formula, symmetry, system, method, remark, result
ordered SrSe0.2S0.8 (101), C2/m, "Sr5SeS4-terminated, with Sr5SeS4 beneath", r2SCAN+rVV10, -, specific surface energy 0.55 J/m2
ZnO, -, Na_Zn–v_Zn complex, PBE0, the host may rearrange around Na_Zn–v_Zn(0), metastable (0/-) thermodynamic transition level above the valence band edge 1.60 eV
wurtzite GaAs, P63mc, "C on As's site, in the growth that favours it most", r2SCAN with HSE06 band edges, -, energy of formation for net charge 0 with the electron chemical potential at the VBM 2.06 eV; energy of formation for net charge -1 with the electron chemical potential at the VBM 2.10 eV
double perovskite PtMgLa2O6, -, -, r2SCAN, -, calculated band gap 2.60 eV
anatase TiO2, I41/amd, F on O's site next to Y on Ti's site, HSE06, -, total magnetisation (charge state +1) 1 μ_B; total magnetisation (charge state 0) 0 μ_B
sinoite (Si2N2O), -, B_Si–F_O complex, HSE06, B_Si–F_O(-2) is lower with its parts further apart; the host may rearrange around B_Si–F_O(-2), metastable (-/2-) thermodynamic transition level above the valence band edge 5.65 eV; metastable (-/2-) thermodynamic transition level below the conduction band edge 0.96 eV
Ni2Co3Fe2, C2/m, -, r2SCAN, -, E_form -0.04 eV/atom
Mg4Bi2O9, P-3c1, "Bi_i, assuming phase equilibrium with the bulk decomposition products", r2SCAN with HSE06 band edges, further charges may be stable, formation energy with the Fermi level at midgap 1.94 eV
ordered Ta1.5Nb0.5Se, P4mm, -, r2SCAN+rVV10, -, NN Nb–Se separation 2.65 Å; NN Ta–Se separation 2.67 Å; smallest tantalum–tantalum separation d_min 2.83 Å
PtCrTi2 (100), P4/mmm, "terminated by a half-occupied layer of Ti, with CrPt beneath", r2SCAN, -, work function 3.61 eV
β-ReCl4 (010), P2/c, "Cl-terminated, with Cl beneath, from the bulk band edges", HSE06, -, CBM depth below vacuum 4.94 eV
Pd2Sr3Sb4 (010), C2/m, "Pd2Sr3Sb4-terminated, with Pd2Sr3Sb4 beneath", r2SCAN+rVV10, -, specific surface energy 0.85 J/m2